Task: estimate the r2SCAN result for the sodium aluminum arsenide Na3AlAs2 [Ibam] (300 K).
Answer: ω at 50% κph accumulation 47 cm-1 and ω at 90% κph accumulation 231 cm-1

Task: estimate the r²SCAN+U result for Fe2 O12 S4 Sr1 [P2/m] (300 K).
Answer: ω at 50% κph accumulation 55 cm-1 and ω at 90% κph accumulation 181 cm-1

Q: What does r2SCAN give for the calcium gallium arsenide Ca3GaAs3 [Pnma] (300 K)?
A: The ω at 50% κph accumulation is 53 cm-1 and the ω at 90% κph accumulation is 125 cm-1.

Q: What does r²SCAN+rVV10 give for luzonite-type In3GaAs4 [P-43m] (at 600 K)?
A: The ω at 50% κph accumulation is 37 cm-1 and the ω at 90% κph accumulation is 93 cm-1.

Task: estimate the r²SCAN+rVV10 result for the magnesium cadmium sulfide MgCd3S4 [P-43m] (300 K).
Answer: ω at 50% κph accumulation 33 cm-1 and ω at 90% κph accumulation 67 cm-1

Q: What does r²SCAN+U give for the zinc nickel platinum oxide ZnNiPt2O6 [Cmmm] (600 K)?
A: The ω at 50% κph accumulation is 66 cm-1 and the ω at 90% κph accumulation is 238 cm-1.

Q: What does r2SCAN give for the gallium sulfide Ga7S10 [R32] (300 K)?
A: The ω at 50% κph accumulation is 32 cm-1 and the ω at 90% κph accumulation is 64 cm-1.

Q: What does r²SCAN+rVV10 give for the rubidium iron sulfide Rb3FeS3 [P2_1/c] (300 K)?
A: The ω at 50% κph accumulation is 25 cm-1 and the ω at 90% κph accumulation is 92 cm-1.

Task: estimate the r2SCAN result for Al1 F1 O4 S1 [C2/c] (300 K).
Answer: ω at 50% κph accumulation 119 cm-1 and ω at 90% κph accumulation 380 cm-1

Task: estimate the r²SCAN+rVV10 result for Br3 Cl3 Zr2 [P-62m] (300 K).
Answer: ω at 50% κph accumulation 46 cm-1 and ω at 90% κph accumulation 149 cm-1

Task: estimate the r²SCAN+rVV10 result for the potassium tin antimonide K8SnSb4 [Fd-3m] (300 K).
Answer: ω at 50% κph accumulation 23 cm-1 and ω at 90% κph accumulation 74 cm-1

Q: What does r2SCAN give for Co3N [P6322] (at 300 K)?
A: The ω at 50% κph accumulation is 112 cm-1 and the ω at 90% κph accumulation is 199 cm-1.

Q: What does r²SCAN+rVV10 give for InSe [C2/m] (at 600 K)?
A: The ω at 50% κph accumulation is 32 cm-1 and the ω at 90% κph accumulation is 81 cm-1.

Q: What does r2SCAN give for Mg2 O7 P1 V1 [Cm] (300 K)?
A: The ω at 50% κph accumulation is 79 cm-1 and the ω at 90% κph accumulation is 266 cm-1.

Q: What does r²SCAN+U give for AgCr3O8 [C2/m] (at 300 K)?
A: The ω at 50% κph accumulation is 67 cm-1 and the ω at 90% κph accumulation is 276 cm-1.

Q: What does r2SCAN give for black dioptase (CuSiO3) [R-3] (300 K)?
A: The ω at 50% κph accumulation is 56 cm-1 and the ω at 90% κph accumulation is 167 cm-1.

Task: estimate the r2SCAN result for Bi2 Br1 Lu1 O4 [P4/mmm] (300 K).
Answer: ω at 50% κph accumulation 57 cm-1 and ω at 90% κph accumulation 294 cm-1

Task: estimate the r²SCAN+rVV10 result for the bismuth gallium sulfide Bi3GaS6 [Cmc2_1] (300 K).
Answer: ω at 50% κph accumulation 28 cm-1 and ω at 90% κph accumulation 149 cm-1

Q: What does r2SCAN give for the strontium scandium aluminum oxide Sr2ScAlO5 [Cmc2_1] (300 K)?
A: The ω at 50% κph accumulation is 73 cm-1 and the ω at 90% κph accumulation is 266 cm-1.

Q: What does r2SCAN give for wurtzite ZnS (300 K)?
A: The ω at 50% κph accumulation is 52 cm-1 and the ω at 90% κph accumulation is 104 cm-1.

Q: What does r²SCAN+rVV10 give for NaCl-type CaTe (600 K)?
A: The ω at 50% κph accumulation is 51 cm-1 and the ω at 90% κph accumulation is 91 cm-1.

Task: estimate the r2SCAN result for the calcium iridium nitride Ca3IrN3 [Cmcm] (600 K).
Answer: ω at 50% κph accumulation 60 cm-1 and ω at 90% κph accumulation 198 cm-1

Task: estimate the r2SCAN result for defect chalcopyrite HgAl2Se4 (300 K).
Answer: ω at 50% κph accumulation 21 cm-1 and ω at 90% κph accumulation 80 cm-1

Task: estimate the r²SCAN+U result for BaFe2(SeO3)4 [P2/c] (at 600 K).
Answer: ω at 50% κph accumulation 49 cm-1 and ω at 90% κph accumulation 272 cm-1

Task: estimate the r2SCAN result for tetragonal PdO [P42/mmc] (at 300 K).
Answer: ω at 50% κph accumulation 100 cm-1 and ω at 90% κph accumulation 204 cm-1

Task: estimate the r2SCAN result for B2 Cu2 S3 Se1 [C2] (300 K).
Answer: ω at 50% κph accumulation 48 cm-1 and ω at 90% κph accumulation 87 cm-1

Task: estimate the r2SCAN result for Ga1 La1 O6 Te1 [P-31c] (600 K).
Answer: ω at 50% κph accumulation 65 cm-1 and ω at 90% κph accumulation 226 cm-1

Q: What does r2SCAN give for the magnesium zinc chromium nitride MgZn2CrN4 [Pmn2_1] (600 K)?
A: The ω at 50% κph accumulation is 61 cm-1 and the ω at 90% κph accumulation is 123 cm-1.

Q: What does r2SCAN give for the bismuth copper iridium oxide Bi2CuIrO8 [Cmmm] (300 K)?
A: The ω at 50% κph accumulation is 59 cm-1 and the ω at 90% κph accumulation is 147 cm-1.

Q: What does r2SCAN give for Sr3CaSn4O12 [Pm] (at 300 K)?
A: The ω at 50% κph accumulation is 65 cm-1 and the ω at 90% κph accumulation is 258 cm-1.

Task: estimate the r2SCAN result for Ge1 Hf3 O8 [P-43m] (300 K).
Answer: ω at 50% κph accumulation 63 cm-1 and ω at 90% κph accumulation 258 cm-1

Q: What does r²SCAN+rVV10 give for W2Se3S [P-6m2] (at 300 K)?
A: The ω at 50% κph accumulation is 81 cm-1 and the ω at 90% κph accumulation is 127 cm-1.